HSE06 run on orthorhombic Hg₃S₂Te (Imm2) finished: computed VBM–CBM gap = 0.0 eV